DFT results

With LAK on r²SCAN geometries, we obtain for a Ga atom (bonded to 4 O; 3.61 Å from the defect) at an O vacancy holding one H (charge +1; as H on metal; the missing O was bonded to 1 In and 2 Ga; nearest metals Ga at 1.8 Å, Ga at 2.2 Å, In at 3.3 Å, In at 3.4 Å and Ga at 3.5 Å) in amorphous phase of In-Ga-Zn-O with 1:2:1 cation stoichiometry (remark: such values missed their lab check; a learned potential made the glass) a quadrupole coupling C_Q of ⁷¹Ga of 16.3 MHz.
Calculations on a Ga atom (bonded to 5 O; 3.10 Å from the defect) at an O vacancy holding two H (charge 0; as two H on metals; the missing O was bonded to 1 In, 1 Ga and 1 Zn; nearest metals Ga at 1.8 Å, Zn at 1.9 Å, In at 2.2 Å, Ga at 3.2 Å and Ga at 3.5 Å) in amorphous In-Ga-Zn oxide (In:Ga:Zn = 3:2:1) with HSE06 on r²SCAN geometries (remark: such values missed their lab check; a learned potential made the glass; the sign means little, as η is near 1) yield a quadrupole coupling C_Q of ⁷¹Ga of 25.2 MHz.